Simulation summary

Crystal & Symmetry & Theory & Remark & Formation energy referenced to the P312 phases of SrSnF6 and SrGeF6 [meV atom⁻¹] \\
\hline
Sr3Sn2GeF18 & R32 & LAK & doubtful: it includes the strain energy of another functional's geometry & 1.034 \\